{"compound": "rutile SnO2", "space_group": "P42/mnm", "system": "Al on Sn's site next to Ga on Sn's site, charge -1, spin 1/2, about Cs symmetry, nucleus: Sn with 6 O at 2.06 to 2.09 Å, 4.75 Å from the atom with the most spin", "method": "DD-PBE0 on HSE06 geometries", "net unpaired spin inside the atomic Voronoi polyhedron [electrons]": -0.001}
{"compound": "interstitial hydrogen near the interface of an Al2O3 layer on As-terminated GaAs(001)", "system": "1.0 Å into the GaAs from interface 2, the lower As-terminated (001) face of GaAs against Al2O3, bonded to 1 As at charge +1, bonded to 1 As at charge -1, Fermi level at the VBM of GaAs, against H2 molecules", "method": "HSE", "remark": "one site in one model; not checked against measurements", "formation energy of the defect with charge q = +1 [eV]": -0.63, "formation energy of the defect with charge q = 0 [eV]": 0.46, "formation energy of the defect with charge q = -1 [eV]": 1.07}
{"compound": "a 6-atom Pt cluster on monolayer MoTe2", "system": "unreacted with the surface", "method": "r²SCAN+rVV10", "remark": "this method missed its lab check; rests on an intact structure that is metastable against reacting with the surface; the program warned about an electronic state; the flat form isn't level", "energy difference between heaped or upright and flat-lying structures (former minus latter) [eV]": -0.59}
{"compound": "a 6-atom Pt cluster on bare wurtzite ZnO(10-10)", "system": "lowest form found, unreacted with the surface", "method": "GGA-PBEsol", "remark": "the same calculation in r2SCAN+rVV10 missed its lab check; the intact adatom is only metastable; rests on an intact structure that is metastable against reacting with the surface", "−E_form per atom of the adsorbed cluster, relative to isolated adatoms (positive = stable) [eV]": 1.65, "ΔE for detaching one adatom to infinite separation on the surface [eV]": 2.21}
{"compound": "GaF3(01-12) with a single GaF3 unit added", "system": "reaction Ga* + 3 F* + 2 HCOOH(g) → GaF(HCOO)2(g) + 2 HF(g) at the added Ga atom (originally bonded to 6 F), surface area of 2.01 nm² per cell", "method": "RPBE//r²SCAN+rVV10", "remark": "r2SCAN+rVV10 missed its lab check on which materials etch", "overall ΔE per removed atom [eV]": 0.73}
{"compound": "reaction of H3PO4 with Zr(OH)3–OZr(OH)3 (model compound for ZrO2) that cleaves the Zr–O linkage in aqueous solution", "system": "microsolvated by 4 additional H2O, etchant at 1 M, associative route (new group binds the metal first), not the lowest identified", "method": "LC-ωPBE-D3(BJ)/SMD//B3LYP-D4", "remark": "this method missed its lab check; the metal has fewer neighbors than in many solids, so may react far more easily than its film; the metal may hold too few waters; ωB97M-V's barriers on metals are below measured ones; forms with a further bridge, which can be much lower, were left out", "activation free energy at 25 °C (largest rise from the reactants or any earlier minimum) [kJ mol⁻¹]": 63.1}
{"compound": "silylation channel of the gas-phase InF3 + Si2Cl6 reaction leading to In(SiCl3)F2 + SiCl3F", "method": "PBE0-D3(BJ)//ωB97X-D3(BJ)", "remark": "not checked against measurements", "H(products) − H(reactants) at 298 K [kJ mol⁻¹]": -138.2}
{"compound": "reaction AlI* → Al* + I* on Al-terminated Al3Ta(110) precovered with 17.2 Al per nm²", "system": "in-plane cell area 1.4 nm²", "method": "r²SCAN+rVV10//rev-vdW-DF2", "remark": "the same calculation in rev-vdW-DF2 missed its lab check on clean surfaces' barriers; the surface itself rearranges; the clean surface's value is doubtful", "transition-state energy relative to that on the clean surface, both referenced to the gas phase [eV]": 0.47}